Computed values

Na₂HgGeSe₄ (I4̄2m) by optB88-vdW (remark: doubtful: it includes the strain energy of another functional's geometry) → formation energy from the elements -0.60 eV atom⁻¹